DFT results

TiCu2Pt [P4mm] / LDA (remark: doubtful: it includes the strain energy of another functional's geometry) / formation energy: -0.3 eV/atom